Computed values

HSE06-D3(BJ)//r2SCAN+rVV10 predicts that the reaction Al* + Hhfac(g) → Al(hfac)* + H* (on O) at a top Al atom (originally bonded to 3 O) on amorphous Al2O3 at zero adsorbate coverage (periodic surface cell, 1.11 nm² in area) (remark: not checked against measurements; one patch of a glass that a learned potential made) has a reaction energy of the ligand's uptake of -2.91 eV.